{"formula": "Al3PAs2", "sg": "Imm2", "case": "+2% strain along the [100] axis, no transverse cell relaxation", "xc": "DFT-PBE", "static permittivity": 11.4}
{"formula": "HfPtS2Se2", "sg": "P3m1", "xc": "DFT-HSE06", "computed smallest direct gap [eV]": 1.865}
{"formula": "HfTa3C4", "sg": "C2/m", "xc": "DFT-PBE", "density of states within about 0.2 eV of the Fermi level [states/eV per atom]": 0.285}
{"formula": "Eu12Zn6Ge", "sg": "Im-3", "xc": "PBE+U", "volume [Å³/atom]": 33.4}